formula & symmetry & case & method & remark & result \\
\hline
tantalum phosphide & No. 109 & brittle cleavage parallel to the (001) crystallographic plane, NbAs-type structure, cut between atomic planes 1.90 Å apart, with Ta outermost on one side and P on the other & r2SCAN meta-GGA & r2SCAN probably overstates the clean faces' magnetism & rigid decohesion energy at an opening of 1.4 Å 4.090 J/m2; rigid decohesion energy at an opening of 1.9 Å 4.780 J/m2; rigid decohesion energy at an opening of 2.6 Å 5.146 J/m2; rigid decohesion energy at an opening of 3.6 Å 5.304 J/m2; rigid separation energy in the large-separation limit 5.382 J/m2 \\
MoSi2 & P6222 & cleavage on the (10-11) plane, C40 structure, a cut that shares one atomic plane's atoms between the two sides, with Si outermost on both sides & r2SCAN meta-GGA & r2SCAN probably overstates the clean faces' magnetism; treated as a metal, though r2SCAN gives it a small gap; this cut was chosen for its relaxed work, and a flat one may break fewer bonds & rigid decohesion energy at an opening of 0.15 Å 0.160 J/m2; rigid decohesion energy at an opening of 0.3 Å 0.547 J/m2; rigid decohesion energy at an opening of 0.45 Å 1.050 J/m2; rigid decohesion energy at an opening of 0.55 Å 1.410 J/m2; rigid decohesion energy at an opening of 0.6 Å 1.590 J/m2; rigid decohesion energy at an opening of 0.8 Å 2.283 J/m2 \\
aluminum nitride & No. 186 & (10-10) cleavage through a layer of substitutional Sb on N sites, wurtzite structure, 1.62 Sb per nm² or 1 per 4 primitive cells of the plane, neutral cell, cut between atomic planes 1.79 Å apart, with Al and N outermost on both sides & r2SCAN meta-GGA & - & rigid separation energy in the large-separation limit 5.055 J/m2 \\